{"formula": "layered hexagonal (held flat) GaN with Li on 4.17% of the cation sites and P on 4.17% of the cation sites", "case": "stress-free, one quasi-random Ga44Li2P2N48 cell", "xc": "r²SCAN+rVV10", "average Bader charge per Ga atom [e]": 1.70, "average Bader charge per Li atom [e]": 0.87, "average Bader charge per P atom [e]": 3.32, "average Bader charge per N atom [e]": -1.73}
{"formula": "Zn-Zr co-doped h-BN-like GaN (16.7% Zn, 16.7% Zr of cation sites), constrained to be planar", "case": "clamped to the wurtzite phase's (0001) plane at -2% biaxial strain, one quasi-random Ga32Zn8Zr8N48 cell", "xc": "r²SCAN+rVV10", "average Bader charge per Ga atom [e]": 1.66, "average Bader charge per Zn atom [e]": 1.08, "average Bader charge per Zr atom [e]": 2.31, "average Bader charge per N atom [e]": -1.68}
{"formula": "GaN (wurtzite), Zn content 8.33% and Zr content 8.33% of cation sites", "case": "(0001) film at -2% biaxial strain, one quasi-random Ga40Zn4Zr4N48 cell", "xc": "r²SCAN+rVV10", "average Bader charge per Ga atom [e]": 1.67}
{"formula": "Mg/Ta co-doped rocksalt GaN with 4.17% Mg and 2.08% Ta on the cation sites", "case": "stress-free, one quasi-random Ga45Mg2TaN48 cell", "xc": "r²SCAN+rVV10", "average Bader charge per Ga atom [e]": 1.76, "average Bader charge per Ta atom [e]": 2.69, "average Bader charge per Mg atom [e]": 1.72, "average Bader charge per N atom [e]": -1.78}